Relaxed structures from a DFT study of interstitial Pt in Bi3SbTe6 (R-3m)

They can include metastable forms and reference structures, such as a clean host or a free molecule. Learned potentials proposed many of the starting structures, and made any amorphous part.

A periodic cell (Bi36PtSb12Te72), relaxed in r2SCAN+rVV10:
121
Lattice="-4.3691 -12.6126 10.4233 -13.1074 2.5225 10.4233 -13.1074 -2.5225 -10.4233" pbc="T T T"
Te -13.099 -2.523 -10.407
Te -15.353 -3.816 -6.676
Te -13.104 -2.53 -3.781
Te -15.353 -6.278 -3.709
Te -17.475 -2.601 -3.726
Te -8.761 -2.58 -3.693
Bi -15.309 -8.841 -2.004
Sb -17.48 -5.054 -2.002
Bi -13.133 -5.031 -2.006
Sb -8.744 -5.05 -2.042
Bi -19.668 -1.268 -2.034
Bi -15.296 -1.27 -2.025
Bi -10.974 -1.252 -1.999
Bi -6.584 -1.25 -1.97
Te -19.662 -11.351 0.019
Te -15.285 -11.352 0.014
Te -21.848 -7.565 0.015
Te -17.478 -7.567 0.007
Te -13.108 -7.568 0.023
Te -8.739 -7.566 0.03
Te -19.652 -3.779 -0.008
Te -15.313 -3.777 0.005
Te -10.921 -3.783 0.029
Te -6.558 -3.788 0.025
Te -8.752 0.003 0.032
Te -4.369 0.002 0.026
Sb -21.907 -2.557 1.862
Sb -13.054 -2.55 1.882
Bi -21.839 -10.093 2.048
Sb -17.463 -10.082 2.015
Bi -13.096 -10.109 2.049
Bi -19.648 -6.277 2.046
Bi -15.309 -6.281 2.049
Sb -4.364 -2.517 2.012
Bi -19.661 -13.861 2.053
Bi -15.25 -13.869 2.058
Bi -24.046 -6.32 2.051
Bi -10.922 -6.304 2.073
Bi -6.552 -6.287 2.072
Bi -26.231 -2.534 2.057
Bi -8.721 -2.528 2.073
Bi -17.487 -2.438 2.169
Te -17.461 -12.54 3.735
Te -24.094 -8.87 3.744
Te -19.593 -8.853 3.731
Te -15.349 -8.86 3.735
Te -10.844 -8.871 3.719
Te -6.645 -8.867 3.72
Te -21.859 -4.956 3.697
Te -13.109 -4.952 3.714
Te -4.358 -4.968 3.748
Te -23.956 -1.318 3.7
Te -11.002 -1.322 3.719
Te -21.837 -12.606 3.81
Te -13.096 -12.615 3.824
Te -26.215 -5.049 3.81
Te -17.481 -5.033 3.822
Te -8.738 -5.044 3.825
Te -19.86 -1.368 3.85
Te -6.481 -1.293 3.751
Te -15.135 -1.355 3.852
Pt -17.512 -0.029 3.951
Te -21.852 -7.565 6.64
Te -4.375 -7.572 6.649
Te -8.748 -0.009 6.627
Te -24.099 -11.315 6.694
Te -19.601 -11.317 6.7
Te -15.361 -11.315 6.721
Te -10.881 -11.315 6.734
Te -6.613 -11.314 6.73
Te -26.218 -7.637 6.71
Te -17.483 -7.648 6.717
Te -13.117 -7.575 6.651
Te -8.744 -7.646 6.716
Te -23.976 -3.755 6.717
Te -19.726 -3.776 6.729
Te -15.249 -3.773 6.725
Te -10.993 -3.754 6.709
Te -6.492 -3.758 6.705
Te -13.102 -0.07 6.722
Te -17.492 -0.008 6.706
Sb -26.219 -10.091 8.42
Bi -21.857 -10.094 8.397
Sb -17.491 -10.102 8.427
Bi -13.12 -10.074 8.424
Sb -8.746 -10.092 8.448
Bi -4.367 -10.076 8.412
Bi -19.68 -6.362 8.422
Bi -24.03 -6.339 8.415
Bi -15.287 -6.34 8.426
Bi -10.938 -6.312 8.405
Bi -6.549 -6.318 8.41
Sb -13.129 -2.542 8.406
Bi -8.721 -2.507 8.4
Bi -15.268 1.266 8.441
Bi -10.888 1.268 8.405
Bi -17.492 -2.555 8.453
Te -26.195 -12.603 10.423
Te -21.85 -12.615 10.393
Te -17.507 -12.6 10.445
Te -19.669 -8.862 10.446
Te -24.034 -8.85 10.431
Te -10.925 -8.829 10.445
Te -13.115 -5.053 10.438
Te -15.296 -1.269 10.44
Te -10.933 -1.267 10.434
Te -15.305 -8.837 10.455
Te -17.484 -5.061 10.452
Sb -21.845 -7.505 12.312
Sb -13.115 -7.573 12.44
Bi -15.331 -11.35 12.496
Bi -10.913 -11.336 12.48
Bi -17.496 -7.603 12.495
Bi -15.282 -3.787 12.476
Bi -23.963 -11.397 12.587
Bi -19.737 -11.396 12.585
Te -13.118 -10.022 14.169
Te -15.236 -6.349 14.168
Te -17.495 -10.101 14.26
Te -21.849 -9.915 14.275
Te -15.234 -8.79 17.13

A periodic cell (Bi36PtSb12Te72), relaxed in r2SCAN+rVV10 with forces of up to 0.11 eV/Å left:
121
Lattice="-4.3691 -12.6126 10.4233 -13.1074 2.5225 10.4233 -13.1074 -2.5225 -10.4233" pbc="T T T"
Te -15.348 -3.833 -6.666
Te -15.338 -6.269 -3.761
Te -17.469 -2.581 -3.766
Te -8.71 -2.569 -3.754
Te -13.092 -2.509 -3.839
Bi -15.291 -8.843 -2.06
Bi -13.107 -5.023 -2.065
Bi -19.679 -1.285 -2.053
Bi -15.276 -1.261 -2.067
Bi -10.916 -1.229 -2.079
Sb -8.752 -5.05 -2.035
Sb -17.485 -5.039 -2.034
Bi -6.55 -1.299 -1.986
Te -15.297 -11.36 -0.011
Te -17.471 -7.565 -0.008
Te -13.107 -7.555 -0.014
Te -8.748 -7.555 0.001
Te -19.666 -3.79 -0.01
Te -15.293 -3.778 -0.018
Te -10.922 -3.756 -0.02
Te -6.564 -3.797 0.009
Te -26.203 -0.016 0.002
Te -21.844 -0.005 -0.004
Bi -15.27 -13.872 2.042
Bi -21.846 -10.11 2.041
Sb -17.488 -10.101 2.026
Bi -13.14 -10.11 2
Bi -19.679 -6.316 2.015
Bi -15.306 -6.27 2.043
Bi -10.92 -6.233 2.011
Bi -26.202 -2.546 2.041
Sb -21.834 -2.519 2.013
Bi -17.479 -2.536 2.036
Sb -13.108 -2.482 1.993
Bi -8.734 -2.48 2.025
Sb -4.358 -2.536 2.046
Bi -19.657 -13.884 2.059
Bi -24.028 -6.302 2.058
Bi -6.598 -6.281 2.095
Te -15.406 -8.874 3.712
Te -10.895 -8.847 3.668
Te -21.847 -4.988 3.747
Te -13.128 -4.94 3.731
Te -23.973 -1.3 3.749
Te -19.722 -1.295 3.742
Te -15.243 -1.295 3.742
Te -10.998 -1.295 3.741
Te -21.842 -12.626 3.818
Te -17.481 -12.561 3.752
Te -13.105 -12.604 3.808
Te -24.085 -8.878 3.753
Te -19.603 -8.864 3.752
Te -26.215 -5.057 3.831
Te -17.493 -5.044 3.805
Te -8.764 -5.021 3.823
Te -4.385 -4.976 3.754
Te -6.505 -1.295 3.756
Pt -11.181 -8.607 6.362
Te -13.453 -7.397 6.351
Te -10.756 -11.354 6.627
Te -15.322 -11.286 6.634
Te -8.621 -7.707 6.628
Te -21.848 -7.567 6.594
Te -4.371 -7.563 6.624
Te -10.975 -3.778 6.645
Te -17.478 0.001 6.619
Te -8.736 -0.019 6.602
Te -24.079 -11.324 6.662
Te -19.584 -11.305 6.656
Te -26.201 -7.633 6.663
Te -17.472 -7.59 6.704
Te -15.243 -3.754 6.702
Te -6.488 -3.771 6.688
Te -23.965 -3.747 6.657
Te -19.716 -3.747 6.664
Te -13.088 -0.084 6.668
Bi -13.017 -9.961 8.206
Bi -10.967 -6.455 8.204
Sb -26.213 -10.107 8.396
Bi -21.848 -10.091 8.362
Sb -17.454 -10.084 8.379
Bi -4.348 -10.106 8.358
Bi -24.026 -6.312 8.373
Bi -19.703 -6.31 8.371
Sb -13.108 -2.56 8.397
Bi -8.753 -2.555 8.365
Bi -17.486 -2.507 8.373
Bi -15.284 1.213 8.383
Bi -10.909 1.23 8.373
Sb -8.659 -10.144 8.456
Bi -15.366 -6.267 8.541
Bi -6.506 -6.299 8.469
Te -21.842 -12.612 10.408
Te -17.465 -12.599 10.387
Te -13.105 -12.566 10.398
Te -8.724 -12.611 10.411
Te -6.561 -8.862 10.402
Te -24.03 -8.831 10.407
Te -19.661 -8.825 10.42
Te -15.269 -8.848 10.419
Te -10.909 -8.829 10.437
Te -13.095 -5.051 10.445
Te -8.77 -5.066 10.424
Te -15.29 -1.278 10.432
Te -10.918 -1.274 10.424
Te -17.511 -5.037 10.451
Sb -21.779 -7.589 12.389
Sb -13.086 -7.575 12.44
Bi -19.634 -11.353 12.454
Bi -24.03 -11.34 12.458
Bi -15.291 -11.346 12.466
Bi -10.905 -11.336 12.458
Bi -17.434 -7.6 12.462
Bi -15.244 -3.8 12.465
Te -21.829 -10.041 14.149
Te -17.473 -10.109 14.24
Te -13.109 -10.04 14.17
Te -19.713 -6.374 14.154
Te -15.234 -6.355 14.187
Te -19.679 -8.831 17.104
Te -15.215 -8.811 17.079

A periodic cell (Bi18PtSb6Te36, charge +1, atomic moments summing to 0.7 μB), relaxed in r2SCAN+rVV10:
61
Lattice="-4.3691 -2.5225 -10.4233 8.7383 5.045 -10.4233 0 -15.1351 0" pbc="T T T"
Sb 4.367 -7.552 -18.869
Bi 4.248 -0.087 -18.856
Te 2.068 -13.919 -17.139
Te 4.346 -9.975 -17.134
Te 2.267 -6.347 -17.104
Te 4.348 -2.537 -17.023
Te -0.017 -12.682 -14.176
Te 4.283 -12.562 -14.202
Te 2.232 -8.794 -14.168
Te 6.525 -8.827 -14.214
Te 4.393 -5.094 -14.215
Te 0.093 -5.01 -14.205
Te 2.129 -1.232 -14.189
Te 6.612 -1.224 -14.203
Bi -2.194 -11.386 -12.461
Bi 6.525 -11.334 -12.494
Bi 0.027 -7.558 -12.463
Sb 4.396 -7.558 -12.485
Bi 6.564 -3.797 -12.49
Bi -2.107 -3.749 -12.49
Bi 4.344 0.016 -12.469
Bi 2.133 -11.346 -12.43
Bi 2.232 -3.762 -12.447
Sb 0.011 -0.017 -12.449
Te 4.402 -10.083 -10.493
Te 2.296 -6.356 -10.477
Te -0.03 -2.548 -10.497
Te -2.18 -13.894 -10.426
Te -0.028 -10.065 -10.414
Te 6.569 -6.302 -10.445
Te 4.392 -2.503 -10.409
Te 2.16 1.243 -10.435
Te 6.524 1.249 -10.45
Te -2.151 -6.242 -10.33
Sb 4.335 -12.627 -8.461
Sb 0.064 -5.226 -8.546
Bi -0.021 -12.643 -8.373
Bi -2.222 -8.874 -8.358
Bi 2.203 -8.881 -8.392
Bi 6.538 -8.834 -8.419
Bi 4.408 -5.093 -8.404
Bi 6.554 -1.284 -8.396
Bi -2.249 -16.403 -8.334
Bi 2.208 -1.255 -8.308
Te -2.238 -11.406 -6.66
Te 2.248 -11.399 -6.68
Te 0.035 -7.549 -6.727
Te 4.376 0.118 -6.694
Te -0.014 -15.129 -6.612
Te 4.383 -7.584 -6.636
Pt -0.108 -3.794 -6.42
Te -2.652 -3.644 -6.444
Te 2.488 -3.642 -6.444
Te -0.027 -2.666 -3.894
Te 0.008 -10.086 -3.83
Te 2.157 -6.291 -3.756
Te 2.259 1.3 -3.776
Bi 0.017 -12.615 -2.066
Sb 0.008 -5.077 -2.136
Te -0.001 -7.539 -0.012
Te 0.009 -0.013 -0.027

A periodic cell (Bi18PtSb6Te36, charge +4), relaxed in HSE06:
61
Lattice="-4.3691 -2.5225 -10.4233 8.7383 5.045 -10.4233 0 -15.1351 0" pbc="T T T"
Sb 4.328 -7.527 -18.755
Bi 4.443 -0.057 -18.819
Te 1.99 1.15 -17.169
Te 4.321 -10.011 -17.074
Te 2.227 -6.272 -17.129
Te 4.408 -2.533 -17.099
Te 4.436 2.562 -14.276
Te 2.268 -8.788 -14.182
Te 6.512 -8.746 -14.197
Te -0.011 -5.082 -14.174
Te 6.63 -1.213 -14.18
Te 0.01 -12.862 -14.135
Te 4.32 -5.064 -14.143
Te 1.972 -1.128 -14.134
Bi 2.33 -11.331 -12.485
Bi 0.031 -7.627 -12.46
Sb 4.356 -7.511 -12.514
Bi -2.171 -3.874 -12.456
Bi 6.518 -3.729 -12.458
Bi 4.46 0.117 -12.485
Bi 6.616 3.819 -12.535
Bi -2.257 -11.385 -12.433
Bi 2.118 -3.83 -12.433
Sb 0.005 0.004 -12.173
Te 4.367 -10.069 -10.523
Te 6.569 1.249 -10.523
Te 0.027 -10.136 -10.427
Te -2.186 -6.302 -10.426
Te 2.185 -6.306 -10.425
Te 6.556 -6.309 -10.424
Te 4.343 -2.476 -10.424
Te 2.185 1.262 -10.424
Te -2.198 -13.859 -10.326
Te 0.004 -2.542 -10.326
Sb 4.366 2.52 -8.67
Bi -0.088 -12.727 -8.364
Bi -2.148 -8.884 -8.392
Bi 2.251 -8.782 -8.42
Bi 6.542 -8.737 -8.395
Bi 4.339 -4.986 -8.391
Bi 2.04 -1.281 -8.365
Bi 6.629 -1.227 -8.419
Sb 0.014 -5.101 -8.334
Bi -2.243 -1.295 -8.315
Te 2.399 -11.483 -6.713
Te -2.26 -11.4 -6.668
Te 0.049 -7.546 -6.706
Te 4.38 -7.53 -6.677
Te -2.141 -3.866 -6.653
Te 2.103 -3.825 -6.667
Te 4.361 0.25 -6.711
Te -0.066 -0.037 -6.573
Pt 4.37 2.523 -5.212
Te -0.037 -10.079 -3.751
Te 0.052 -2.6 -3.775
Te 2.142 -6.339 -3.721
Te 2.382 1.375 -3.678
Sb 0.041 -5.084 -2.093
Bi -0.073 -12.554 -2.031
Te 0 -7.567 -0.002
Te 0.001 0.001 -0.003

A periodic cell (Bi18PtSb6Te36, charge +3, net moment 1 μB), relaxed in HSE06:
61
Lattice="-4.3691 -2.5225 -10.4233 8.7383 5.045 -10.4233 0 -15.1351 0" pbc="T T T"
Sb 4.339 -7.537 -18.757
Bi 4.424 -0.067 -18.825
Te 4.331 -10.016 -17.085
Te 2.232 -6.285 -17.126
Te 4.393 -2.535 -17.093
Te 1.979 1.143 -17.145
Te 4.412 2.547 -14.251
Te 2.254 -8.796 -14.181
Te 6.51 -8.757 -14.187
Te -0.001 -5.07 -14.18
Te 6.617 -1.218 -14.182
Te 0.005 -12.812 -14.119
Te 4.329 -5.075 -14.147
Te 2.012 -1.156 -14.119
Bi 2.284 -11.342 -12.478
Bi 0.031 -7.606 -12.473
Sb 4.359 -7.525 -12.513
Bi 6.535 -3.738 -12.471
Bi 4.426 0.082 -12.478
Bi 6.6 3.811 -12.523
Bi -2.234 -11.374 -12.42
Bi -2.153 -3.862 -12.448
Bi 2.14 -3.815 -12.42
Sb 0.007 -15.128 -12.2
Te 4.376 -10.072 -10.493
Te 6.573 1.258 -10.493
Te -2.202 -13.869 -10.356
Te 0.02 -10.123 -10.425
Te -2.192 -6.291 -10.425
Te 2.185 -6.306 -10.425
Te 6.562 -6.32 -10.424
Te -0.006 -2.54 -10.356
Te 4.35 -2.489 -10.424
Te 2.185 1.262 -10.424
Sb 4.363 2.517 -8.648
Bi -0.056 -12.694 -8.371
Bi -2.165 -8.873 -8.378
Bi 2.23 -8.797 -8.43
Bi 6.524 -8.749 -8.401
Bi 4.339 -5.006 -8.377
Bi 2.087 -1.269 -8.371
Bi 6.604 -1.238 -8.43
Sb 0.011 -5.086 -8.335
Bi -2.23 -1.287 -8.327
Te 2.358 -11.455 -6.73
Te -2.246 -11.393 -6.668
Te 0.042 -7.537 -6.703
Te 4.372 -7.541 -6.67
Te -2.139 -3.853 -6.663
Te 2.116 -3.815 -6.668
Te 4.366 0.201 -6.73
Te -0.041 -0.023 -6.598
Pt 4.37 2.523 -5.213
Te -0.023 -10.077 -3.757
Te 0.039 -2.595 -3.765
Te 2.138 -6.326 -3.724
Te 2.392 1.38 -3.703
Sb 0.031 -5.074 -2.092
Bi -0.053 -12.545 -2.024
Te 0.001 -7.567 -0.002
Te 0.001 0.001 -0.001

A periodic cell (Bi18PtSb6Te36, charge +2, net moment 2 μB), relaxed in HSE06:
61
Lattice="-4.3691 -2.5225 -10.4233 8.7383 5.045 -10.4233 0 -15.1351 0" pbc="T T T"
Sb 4.34 -7.557 -18.777
Bi 4.402 -0.053 -18.833
Te 2.042 1.179 -17.164
Te 4.338 -10.022 -17.102
Te 2.241 -6.311 -17.13
Te 4.382 -2.533 -17.085
Te 2.254 -8.794 -14.17
Te 6.512 -8.767 -14.172
Te 0.004 -5.062 -14.187
Te 6.618 -1.217 -14.171
Te 4.403 2.542 -14.242
Te -0.007 -12.793 -14.14
Te 4.347 -5.096 -14.142
Te 2.023 -1.177 -14.141
Bi 2.267 -11.345 -12.477
Bi 0.029 -7.587 -12.467
Sb 4.377 -7.537 -12.493
Bi 6.551 -3.749 -12.468
Bi 4.415 0.068 -12.478
Bi 6.59 3.805 -12.506
Bi -2.227 -11.358 -12.43
Bi -2.152 -3.838 -12.44
Bi 2.158 -3.817 -12.431
Sb -0.003 -0.001 -12.25
Te 4.364 -10.085 -10.478
Te 6.554 1.255 -10.479
Te -2.184 -13.866 -10.371
Te 0.014 -10.114 -10.424
Te -2.184 -6.306 -10.424
Te 2.185 -6.306 -10.425
Te 6.554 -6.305 -10.425
Te 0.007 -2.526 -10.371
Te 4.356 -2.498 -10.425
Te 2.185 1.262 -10.424
Sb 4.373 2.525 -8.596
Bi -0.044 -12.68 -8.372
Bi -2.181 -8.862 -8.382
Bi 2.214 -8.794 -8.42
Bi 6.523 -8.774 -8.41
Sb -0.007 -5.075 -8.354
Bi 4.341 -5.024 -8.382
Bi 2.105 -1.266 -8.372
Bi 6.598 -1.254 -8.421
Bi -2.219 -1.281 -8.344
Te -2.247 -11.393 -6.679
Te 2.346 -11.434 -6.708
Te 0.024 -7.516 -6.707
Te 4.367 -7.549 -6.663
Te -2.141 -3.844 -6.678
Te 2.116 -3.817 -6.679
Te 4.379 0.181 -6.708
Te -0.032 -0.019 -6.607
Pt 4.369 2.523 -5.213
Te -0.012 -10.078 -3.764
Te 2.13 -6.3 -3.719
Te 0.032 -2.589 -3.748
Te 2.329 1.344 -3.685
Sb 0.031 -5.054 -2.071
Bi -0.031 -12.558 -2.017
Te 0.001 -7.567 -0.001
Te 0.001 0.001 -0.002

A periodic cell (Bi18PtSb6Te36, charge +1, net moment 1 μB), relaxed in HSE06:
61
Lattice="-4.3691 -2.5225 -10.4233 8.7383 5.045 -10.4233 0 -15.1351 0" pbc="T T T"
Sb 4.354 -7.57 -18.785
Bi 4.377 -0.061 -18.835
Te 4.351 -10.023 -17.114
Te 2.247 -6.327 -17.133
Te 4.373 -2.537 -17.08
Te 2.033 1.173 -17.124
Te 2.242 -8.803 -14.168
Te 6.507 -8.779 -14.16
Te 0.012 -5.056 -14.193
Te 6.604 -1.223 -14.169
Te 4.378 2.528 -14.217
Te -0.019 -12.747 -14.148
Te 4.357 -5.108 -14.139
Te 2.058 -1.21 -14.149
Bi 2.215 -11.357 -12.475
Bi 0.029 -7.569 -12.478
Sb 4.381 -7.556 -12.485
Bi 6.567 -3.758 -12.479
Bi 4.379 0.029 -12.476
Bi 6.573 3.796 -12.49
Bi -2.208 -11.341 -12.42
Bi -2.133 -3.82 -12.438
Bi 2.182 -3.808 -12.42
Sb 0.002 0.002 -12.299
Te -2.183 -13.873 -10.405
Te 0.006 -10.101 -10.424
Te 4.369 -10.089 -10.444
Te -2.192 -6.293 -10.425
Te 2.185 -6.306 -10.425
Te 6.562 -6.319 -10.424
Te 0.002 -2.522 -10.405
Te 4.364 -2.511 -10.425
Te 2.185 1.262 -10.424
Te 6.554 1.261 -10.444
Sb 4.369 2.522 -8.546
Bi -0.009 -12.641 -8.373
Bi -2.197 -8.853 -8.371
Bi 2.19 -8.803 -8.43
Bi 6.504 -8.792 -8.412
Sb -0.011 -5.056 -8.363
Bi 4.342 -5.042 -8.372
Bi -2.202 -1.272 -8.359
Bi 2.156 -1.255 -8.374
Bi 6.578 -1.27 -8.431
Te -2.234 -11.387 -6.68
Te 2.312 -11.401 -6.7
Te 4.359 -7.555 -6.656
Te 0.014 -7.504 -6.71
Te -2.136 -3.832 -6.689
Te 2.128 -3.808 -6.681
Te 4.39 0.135 -6.701
Te -0.007 -0.005 -6.632
Pt 4.369 2.523 -5.214
Te -0.003 -10.074 -3.77
Te 2.124 -6.285 -3.717
Te 0.019 -2.589 -3.735
Te 2.339 1.35 -3.724
Sb 0.016 -5.042 -2.063
Bi -0.006 -12.551 -2.015
Te 0.001 -7.567 -0.002
Te 0.001 0.001 -0.002

A periodic cell (Bi18PtSb6Te36), relaxed in HSE06 with forces of up to 0.12 eV/Å left:
61
Lattice="-4.3691 -2.5225 -10.4233 8.7383 5.045 -10.4233 0 -15.1351 0" pbc="T T T"
Bi 4.368 -0.077 -18.842
Sb 3.983 -7.834 -18.698
Te 2.152 1.154 -17.141
Te 4.35 -10.209 -17.008
Te 2.112 -6.326 -17.006
Te 4.332 -2.542 -17.019
Te 0.055 -12.701 -14.204
Te 2.234 -8.845 -14.204
Te 6.504 -8.841 -14.182
Te 0.023 -5.073 -14.217
Te 4.376 -5.148 -14.178
Te 2.183 -1.289 -14.205
Te 6.651 -1.273 -14.164
Te 4.396 2.486 -14.224
Bi -2.163 -11.388 -12.51
Bi 2.212 -11.391 -12.477
Bi 0.021 -7.594 -12.476
Sb 4.372 -7.612 -12.507
Bi -2.146 -3.822 -12.468
Bi 2.197 -3.825 -12.477
Bi 6.604 -3.82 -12.479
Sb 0.075 -0.022 -12.517
Bi 4.397 -0.015 -12.473
Bi 6.564 3.742 -12.482
Te -2.097 -13.983 -10.517
Te 6.492 -6.389 -10.468
Te -2.152 -6.326 -10.459
Te 2.223 1.228 -10.462
Te 6.588 1.204 -10.451
Te 0.014 -10.13 -10.419
Te 4.39 -10.121 -10.44
Te 2.208 -6.34 -10.436
Te -4.356 -2.558 -10.431
Te 4.386 -2.558 -10.427
Te 0.006 -2.533 -10.45
Pt -2.668 -11.69 -9.167
Bi 2.198 -8.869 -8.396
Bi 6.5 -8.937 -8.382
Sb -0.002 -5.089 -8.435
Bi 4.289 -5.104 -8.381
Bi -2.183 -1.326 -8.377
Bi 2.154 -1.293 -8.414
Bi 6.543 -1.294 -8.376
Sb 4.368 2.476 -8.436
Bi 0.004 -12.689 -8.291
Bi -2.202 -8.856 -8.283
Te 2.329 -11.399 -6.691
Te 0.074 -7.486 -6.688
Te -2.111 -3.876 -6.72
Te 2.115 -3.827 -6.715
Te 4.368 0.045 -6.721
Te -2.107 -11.351 -6.557
Te 4.376 -7.609 -6.631
Te -0.001 -0.09 -6.596
Te 0.021 -10.125 -3.82
Te 2.178 -6.283 -3.775
Te 0.016 -2.584 -3.778
Te 2.26 1.28 -3.742
Bi 0.031 -12.622 -2.062
Sb 0.058 -5.039 -2.087
Te -0.003 -7.508 -0.087

A periodic cell (Bi18PtSb6Te36, charge +2), relaxed in HSE06:
61
Lattice="-4.3691 -2.5225 -10.4233 8.7383 5.045 -10.4233 0 -15.1351 0" pbc="T T T"
Sb 4.353 -7.552 -18.764
Bi 4.4 -0.075 -18.836
Te 1.974 -13.993 -17.111
Te 4.346 -10.017 -17.1
Te 2.238 -6.303 -17.126
Te 4.383 -2.537 -17.088
Te 4.383 -12.602 -14.223
Te 2.246 -8.807 -14.181
Te 6.504 -8.771 -14.172
Te 0.006 -5.065 -14.186
Te 6.603 -1.221 -14.183
Te -0.006 -12.763 -14.125
Te 4.342 -5.089 -14.148
Te 2.049 -1.191 -14.126
Bi 2.229 -11.355 -12.473
Bi 0.036 -7.591 -12.487
Sb 4.366 -7.545 -12.504
Bi 6.552 -3.741 -12.488
Bi 4.389 0.043 -12.474
Bi 6.584 3.801 -12.502
Bi -2.213 -11.353 -12.412
Bi -2.135 -3.849 -12.44
Bi 2.167 -3.81 -12.414
Sb 0.011 0.007 -12.245
Te 4.379 -10.075 -10.458
Te 6.57 1.263 -10.458
Te -2.199 -13.874 -10.39
Te 0.011 -10.107 -10.425
Te -2.199 -6.281 -10.425
Te 2.186 -6.306 -10.425
Te 6.57 -6.331 -10.425
Te -0.008 -2.536 -10.392
Te 4.36 -2.504 -10.426
Te 2.185 1.262 -10.424
Sb 4.359 2.516 -8.595
Bi -0.019 -12.654 -8.375
Bi -2.183 -8.871 -8.363
Bi 2.203 -8.801 -8.437
Bi 6.505 -8.763 -8.412
Bi 4.334 -5.022 -8.364
Bi 2.14 -1.258 -8.377
Bi 6.585 -1.258 -8.44
Sb 0.005 -5.067 -8.343
Bi -2.212 -1.278 -8.347
Te -2.233 -11.391 -6.666
Te 2.32 -11.42 -6.721
Te 0.028 -7.522 -6.701
Te 4.365 -7.547 -6.664
Te -2.134 -3.842 -6.678
Te 2.125 -3.805 -6.668
Te 4.377 0.15 -6.722
Te -0.013 -0.008 -6.626
Pt 4.369 2.522 -5.214
Te -0.011 -10.073 -3.763
Te 2.132 -6.306 -3.724
Te 0.026 -2.594 -3.749
Te 2.398 1.383 -3.737
Sb 0.016 -5.059 -2.082
Bi -0.031 -12.537 -2.016
Te 0.001 -7.567 -0.002
Te 0.002 0.001 -0.002

A periodic cell (Bi18PtSb6Te36, charge +3, net moment 3 μB), relaxed in HSE06:
61
Lattice="-4.3691 -2.5225 -10.4233 8.7383 5.045 -10.4233 0 -15.1351 0" pbc="T T T"
Sb 4.332 -7.559 -18.773
Bi 4.408 -0.063 -18.826
Te 2.012 1.16 -17.181
Te 4.33 -10.028 -17.099
Te 2.24 -6.32 -17.122
Te 4.379 -2.535 -17.07
Te 2.257 -8.789 -14.18
Te 6.52 -8.764 -14.173
Te 0.007 -5.061 -14.203
Te 4.355 -5.1 -14.151
Te 6.625 -1.217 -14.18
Te 4.415 2.548 -14.241
Te -0.009 -12.812 -14.128
Te 2.009 -1.166 -14.128
Bi 2.266 -11.335 -12.492
Bi 0.035 -7.586 -12.477
Sb 4.381 -7.531 -12.499
Bi 6.555 -3.744 -12.478
Bi 4.425 0.063 -12.491
Bi 6.597 3.808 -12.501
Bi -2.231 -11.356 -12.443
Bi -2.147 -3.847 -12.447
Bi 2.158 -3.821 -12.443
Sb 0.004 0.003 -12.225
Te 4.353 -10.096 -10.481
Te 6.541 1.25 -10.48
Te -2.17 -13.861 -10.369
Te 0.006 -10.099 -10.426
Te -2.188 -6.296 -10.424
Te 2.185 -6.305 -10.425
Te 6.559 -6.315 -10.425
Te 0.017 -2.515 -10.369
Te 4.364 -2.512 -10.424
Te 2.185 1.262 -10.425
Sb 4.367 2.521 -8.624
Bi -0.054 -12.674 -8.358
Bi -2.185 -8.867 -8.372
Bi 2.213 -8.79 -8.407
Bi 6.518 -8.765 -8.402
Sb -0.01 -5.08 -8.35
Bi 4.335 -5.026 -8.372
Bi 2.104 -1.276 -8.357
Bi 6.602 -1.256 -8.407
Bi -2.226 -1.285 -8.349
Te -2.254 -11.394 -6.669
Te 2.362 -11.445 -6.721
Te 0.015 -7.511 -6.698
Te -2.149 -3.848 -6.677
Te 2.114 -3.822 -6.669
Te 4.38 0.201 -6.722
Te 4.364 -7.551 -6.646
Te -0.044 -0.024 -6.608
Pt 4.37 2.523 -5.213
Te -0.009 -10.077 -3.78
Te 2.358 -13.772 -3.668
Te 2.129 -6.291 -3.727
Te 0.041 -2.584 -3.749
Sb 0.038 -5.053 -2.075
Bi -0.037 -12.548 -2.023
Te 0.001 -7.567 -0.001
Te 0.001 0 -0.001

A periodic cell (Bi18PtSb6Te36, charge +4), relaxed in DD-RSH-CAM:
61
Lattice="-4.3691 -2.5225 -10.4233 8.7383 5.045 -10.4233 0 -15.1351 0" pbc="T T T"
Sb 4.328 -7.525 -18.751
Bi 4.439 -0.053 -18.814
Te 2.008 1.16 -17.163
Te 2.222 -6.271 -17.102
Te 4.404 -2.529 -17.069
Te 4.321 -10.013 -17.047
Te 4.434 2.56 -14.304
Te 2.266 -8.789 -14.209
Te 6.513 -8.747 -14.223
Te -0.011 -5.078 -14.204
Te 4.321 -5.06 -14.169
Te 6.628 -1.214 -14.209
Te 0.008 -12.846 -14.14
Te 1.985 -1.138 -14.14
Bi 2.324 -11.331 -12.493
Bi 0.031 -7.622 -12.469
Sb 4.355 -7.51 -12.518
Bi -2.172 -3.868 -12.461
Bi 6.522 -3.732 -12.467
Bi 4.456 0.111 -12.493
Bi 6.612 3.816 -12.543
Bi -2.255 -11.383 -12.438
Bi 2.121 -3.829 -12.438
Sb 0.001 0.002 -12.179
Te 4.371 -10.064 -10.522
Te 6.575 1.249 -10.522
Te 0.026 -10.134 -10.427
Te -2.18 -6.312 -10.427
Te 2.185 -6.306 -10.425
Te 6.55 -6.299 -10.424
Te 4.344 -2.478 -10.424
Te 2.185 1.262 -10.424
Te -2.204 -13.86 -10.327
Te 0.001 -2.547 -10.327
Sb 4.37 2.522 -8.664
Bi -0.085 -12.722 -8.355
Bi -2.152 -8.88 -8.383
Bi 2.248 -8.782 -8.414
Bi 6.544 -8.743 -8.389
Bi 4.34 -4.991 -8.382
Bi 2.046 -1.281 -8.356
Bi 6.627 -1.23 -8.414
Sb 0.016 -5.101 -8.33
Bi -2.24 -1.293 -8.307
Te 2.385 -11.473 -6.707
Te 0.048 -7.55 -6.679
Te 4.363 0.234 -6.706
Te -2.258 -11.399 -6.64
Te 4.381 -7.534 -6.646
Te -2.143 -3.865 -6.626
Te 2.105 -3.824 -6.64
Te -0.064 -15.17 -6.545
Pt 4.37 2.523 -5.212
Te -0.033 -10.082 -3.782
Te 0.052 -2.598 -3.801
Te 2.147 -6.34 -3.747
Te 2.364 1.365 -3.684
Sb 0.041 -5.086 -2.096
Bi -0.069 -12.558 -2.036
Te 0 -7.567 -0.002
Te 0.001 0.001 -0.003
